Computed values

hcp yttrium by PBEsol → spin moment of yttrium 0.00 Bohr magnetons
C15 Fe2Y by revTPSS → spin moment of yttrium 0.30 Bohr magnetons, spin moment of iron 1.98 Bohr magnetons; vs measured: ordered moment 1.77 μB (cubic, for Fe, from net magnetization and neutron Y moment)